| formula | case | method | remark | isotropic Zr-91 hyperfine coupling constant of the atom with the largest spin density, charge state +1 [MHz] |
|---|---|---|---|---|
| complex of one oxygen vacancy and 2 hydrogen atoms near the interface of orthorhombic-phase Hf0.5Zr0.5O2(100) on amorphous SiO2 | depth in a-SiO2 = 1.9 Å, relative to interface 1 | hybrid DFT (HSE06) | one site in one model; this method missed its lab check | 76.1 |